Calculations on the reaction WOCl4 → WOCl3* + Cl* at a full inhibitor layer of aniline (bound by aniline → C6H6N* + ½ H2; 2.7 per nm²), less one molecule per cell, on bare W(110) surface (1.48 nm² surface unit cell, gas-phase pressure of 10 Pa) with transition-state theory on rev-vdW-DF2//r²SCAN+rVV10 (remark: not checked against measurements; an unconfirmed saddle; the product can fall back, so it assumes a further step that takes 1 s; with estimated vibrations) yield a log10 of the site-normalized net reaction rate in s⁻¹ at 250 °C, with competing channels neglected of 1.3, a log10 of the site-normalized net reaction rate in s⁻¹ at 400 °C, with competing channels neglected of 1.0 and a log10 of the site-normalized net reaction rate in s⁻¹ at 550 °C, with competing channels neglected of 0.9.
Calculations on the reaction [C2F3O2]* + Mo(CO)6 → [C2F3O2]Mo(CO)5* + CO at a full inhibitor layer of CF3COOH (bound by CF3COOH → C2O2F3* + ½ H2; 5.6 per nm²) on clean (100) surface of TiN (1.78 nm² of surface per supercell) with optB88-vdW//r²SCAN+rVV10 (remark: not checked against measurements; from a constrained structure, not a true saddle) yield a ΔETS (vs. separated reactants) of 6.48 eV and a ΔE‡ (from the adsorbed state) of 6.93 eV.
With HSE06-D3(BJ)//r²SCAN+rVV10, we obtain for HfCl4 adsorbed on a full inhibitor layer of octylphosphonic acid (bound by OctPO3H2 + OH* → PC8H18O3* + H2O; 4.1 per nm²) on a-SiO2 (4.1 OH/nm²) (1.45 nm² of surface per supercell) (remark: not checked against measurements; one patch of a glass that a learned potential made; the slab has a lower form) a non-dissociative adsorption energy (negative if bound) of -0.58 eV.
With optB88-vdW//r²SCAN+rVV10, we obtain for tricarbonyl(trimethylenemethane)ruthenium adsorbed on a full inhibitor layer of butyltrihydroxysilane (bound by Si(nBu)(OH)3 → SiC4H11O3* + ½ H2; 5.1 per nm²), less one molecule per cell, on bare Ru(0001) surface (1.57 nm² of surface per supercell) (remark: not checked against measurements; the reference layer relaxed to a lower form) a non-dissociative adsorption energy (negative if bound) of -0.70 eV.
Calculations on Hf(NO3)4 adsorbed on a full inhibitor layer of (dimethylamino)trimethylsilane (bound by SiMe3(NMe2) + H* → SiC3H9* + C2H7N; 2.5 per nm²) on a-HfO2 (6.7 OH/nm²) (1.19 nm² surface unit cell, gas-phase pressure of 10 Pa) with transition-state theory on r²SCAN+rVV10 (remark: not checked against measurements; it binds more strongly between the inhibitors; one patch of a glass that a learned potential made; rates may be too high at low temperature; with estimated vibrations) yield a log10 of the equilibrium fractional coverage by the intact molecule at 250 °C, ignoring reactions of -8.2.
Calculations on the reaction Ru(tmm)(CO)3 → Ru(tmm)(CO)2* + CO* (Ru(tmm)(CO)3 = tricarbonyl(trimethylenemethane)ruthenium) at a full inhibitor layer of aniline (bound by aniline → C6H6N* + ½ H2; 3.7 per nm²), less one molecule per cell, on bare Cu(110) surface (1.08 nm² of surface per supercell) with optB88-vdW//r²SCAN+rVV10 (remark: not checked against measurements; the inhibitors move aside, over an unknown barrier) yield a reaction energy from the separated reactants to the adsorbed products of -0.30 eV.